At the LDA level, a M'-type TaYO₄(010) slab (16.3 Å slab) shows an E_vac − E_VBM of 7.81 eV.
According to GGA-PBEsol, a 2D form of Al₃BP₄ has an E_vac − E_VBM of 5.36 eV.
According to GGA-PBEsol, the (010) face of lithium titanium oxide (Li₂TiO₃) (space group C2/c) (4.3 Å slab) has an E_vac − E_VBM of 6.09 eV.
At the HSEsol level, an ordered Cd₀.₂₅Zn₀.₇₅O(11-20) slab (space group P3m1) (8.2 Å slab) shows an E_vac − E_VBM of 7.01 eV.
According to HSE, a cubic AlN(110) slab (space group F-43m) (6.2 Å slab) has an E_vac − E_VBM of 6.61 eV. Experimentally, AlN (P63mc) has an ionisation energy of 9.5 eV (air-exposed epitaxial film, unchanged after sputter and anneal, synchrotron ARUPS).
At the HSE06@PBE level, a HfSiO₄(010) slab (space group Cmmm) (12.9 Å slab) shows an E_vac − E_VBM of 8.52 eV.
At the GGA-PBE level, a sheet of Zn2AsBr (remark: doubtful) shows an E_vac − E_VBM of 4.19 eV.
According to GGA-PBEsol, the (001) face of scandium niobium oxide (ScNbO₄) (space group I4₁/a) (10.6 Å slab) has an E_vac − E_VBM of 7.65 eV.